DFT (r2SCAN) predicts that hexagonal ZrGe in P63/mmc, hexagonal has an E_f of -0.68 eV atom⁻¹.
DFT (r2SCAN) predicts that tetragonal La2Rh4FeSb3 in P-4m2, tetragonal has a volumetric mass density of 8.864 g/cc, an average nearest-neighbor distance of 2.744 Å, a lattice constant a of 4.415 Å, a unit-cell edge length c of 10.67 Å and a Sb-site bond distance averaged over the first neighbor shell of 2.609 Å.
r2SCAN+rVV10 predicts that MgGeO3 in R32 has an E_f of -2.35 eV atom⁻¹. Experiment gives MgGeO3 (phase not stated) a formation enthalpy of -1208.3 kJ/mol (298 K).
revM06 gives monoclinic C6H6N2O4S in Cc, monoclinic a theoretical min. direct gap of 5.733 eV.
DFT-PBEsol gives Mn3FeNi12 in Im-3m a V/N of 10.8 Å³/atom.
DFT (r2SCAN) predicts that tetragonal IrAl8 in I4/mmm, tetragonal has a lattice constant a of 8.360 Å, a unit-cell edge length c of 3.919 Å, a volumetric mass density of 4.947 g/cc, an average nearest-neighbor distance of 2.707 Å, a shortest Al nearest-neighbour distance of 2.685 Å and a maximum first-shell Al–neighbour separation r_max of 2.909 Å.
r2SCAN+rVV10 predicts that tetragonal ZrNiZnSi2 in I-4m2, tetragonal has a V/N of 14.2 Å³/atom.
WC gives monoclinic Ga2As2Se3Te3 in P2/m, monoclinic (+1% uniaxial strain along [010]) a DOS near E_F (about ±0.2 eV) of 0.359 states/eV per atom.
DFT-PBEsol gives monoclinic AgTeO3 in P21/m, monoclinic a lattice constant a of 5.422 Å, a cell parameter along the b axis of 7.433 Å, a unit-cell edge length c of 6.869 Å, a volumetric mass density of 6.931 g/cc, an average nearest-neighbor distance of 1.998 Å and a lattice angle β of the conventional cell of 101.1 °.
CHGNet 0.3.0 (machine-learned potential) gives rhombohedral Pt3AuSn8 in R-3, rhombohedral (at 6 GPa) a V/N of 22.3 Å³/atom.
hybrid DFT (HSE06) gives monoclinic CuAgPO3 in Pc, monoclinic a theoretical min. direct gap of 2.419 eV and a hole conductivity effective mass (directional harmonic mean) of 2.425 mₑ.
DFT-PBEsol predicts that rhombohedral Ca4NiSe6 in R-3c, rhombohedral has a bulk modulus of 41 GPa.
PET-MAD-S 1.6 (machine-learned potential) gives rhombohedral Ag2F3 in R-3c, rhombohedral (started as R-3c) a V/N of 14.5 Å³/atom.
PET-OMat-S (machine-learned potential) predicts that rhombohedral Ir3Te2 in R32, rhombohedral has an elastic stiffness coefficient c44 of 24.94 GPa, a Voigt-Reuss-Hill Poisson ratio ν_VRH of 0.375, a longitudinal wave speed c_L in a polycrystal of 3.802 km/s, an isotropic aggregate V_S of 1.699 km/s and a θ_D from elastic constants of 208.8 K.
SCAN gives orthorhombic Ag2Al in Immm, orthorhombic a DOS near E_F (about ±0.4 eV) of 0.233 states/eV per atom.
hybrid DFT (HSE06) predicts that monoclinic AgCu2Ru5 in Cm, monoclinic has a DOS near E_F (about ±0.2 eV) of 0.569 states/eV per atom.